Computed values

[DFT-PBEsol] WSr2O5 (No. 62) (remark: doubtful: it includes the strain energy of another functional's geometry): ΔEf = -2.78 eV per atom
[WC] Ni3CdCs4F12 (No. 166), +3.6% biaxial strain in the (0001) plane: calculated band gap Eg = 1.04 eV
[SCAN] ScVGa2 (Pmmm) (remark: doubtful: it includes the strain energy of another functional's geometry): ΔEf = -0.42 eV per atom
[DFT (LDA)] Zn3S2Se (No. 119), -1% biaxial strain in the (001) plane: atomic volume = 19.5 A^3/atom
[DFT-PBE] wurtzite AlN (No. 186), -1% biaxial strain in the (10-10) plane: electron effective mass = 0.30 m_e
[LAK] TaSbO5 (No. 107) (remark: doubtful: it includes the strain energy of another functional's geometry): ΔEf = -2.21 eV per atom
[rVV10] NiI2 (No. 12), -0.8% uniaxial strain along [100]: atomic volume = 29.5 A^3/atom
[DFT-PBEsol] ordered AlP0.75As0.25 (No. 6), +1.5% biaxial strain in the (100) plane: longest Al bond length in the first coordination shell = 2.477 Å, ε⊥ (normal to the (100) plane) = -1.026 %